Calculated properties

compound	system	theory	remark	net charge on F from ground-state IAO population analysis [e]
a-Al₂O₃ on monolayer MoS₂	added F atom (bonded to 2 Al at 1.77 to 2.04 Å with an angle of 126°; 2.0 Å into the amorphous Al2O3 from the interface) at an O dangling bond (backed by two Al) with F in place of the O (charge 0; 2.0 Å into the amorphous Al2O3 from the interface) in a stack	HSE06 on HSE06+D3(BJ) geometries	one small model of the interface	-0.52
amorphous SiO₂ with an amorphous Al₂O₃ overlayer	added F atom (bonded to 1 Al at 1.74 Å; 0.4 Å into the amorphous SiO2 from the interface) at an O vacancy with added 2 F (charge 0; 0.2 Å into the amorphous Al2O3 from the interface) in a stack	HSE06	one small model of the interface	-0.60
amorphous SiO₂ with an orthorhombic Hf₀.₅Zr₀.₅O₂(100) overlayer	added F atom (bonded to 1 Si at 1.68 Å, 1 Hf at 2.35 Å and 1 Zr at 2.37 Å; 0.2 Å into the orthorhombic Hf0.5Zr0.5O2 from the interface) at an O vacancy with added 2 F (charge +2; 0.3 Å into the orthorhombic Hf0.5Zr0.5O2 from the interface) in a stack	HSE06	one small model of the interface; the alloy is an ordered stand-in; the defect has rebonded away from its first site	-0.48
amorphous In₃GaZn₂O₈ with an amorphous Al₂O₃ overlayer	added F atom (bonded to 2 Al at 1.80 to 1.97 Å with an angle of 103°; 5.1 Å into the amorphous Al2O3 from the interface) at an O vacancy with added F (charge +1; 5.1 Å into the amorphous Al2O3 from the interface) in a stack	HSE06	one small model of the interface	-0.47